Simulation summary

zinc-blende AlP in F-43m, interstitial B by DD-RSH-CAM (remark: a lower state may be missing; a charge may not be stable; this method missed its lab check on levels) => 0–0 transition energy for electron capture starting from charge state +2 1.79 eV, relaxation energy E_rel (electron capture, initial charge +2) 0.68 eV, vertical emission energy for radiative electron capture by the +2 state 1.11 eV, full width at half maximum of the emission band at room temperature for electron capture at charge +2 0.46 eV
amorphous InGaZnO_x (In/Ga/Zn molar ratio 5/1/6), In atom (bonded to 5 O; to 4 O without the defect; 3.44 Å from the defect) at interstitial H (charge -1; as H on metal; nearest metals Zn at 1.7 Å, Zn at 1.7 Å, Ga at 2.8 Å, Zn at 3.0 Å and In at 3.1 Å) by LAK on r2SCAN geometries (remark: such values missed their lab check, which had only other elements; a learned potential made the glass; usually not the lowest form at this charge) => ¹¹⁵In quadrupolar coupling constant C_Q 262 MHz